DFT results

InVO$_4$-I by DFT-HSE06 => formation energy -2.11 eV/atom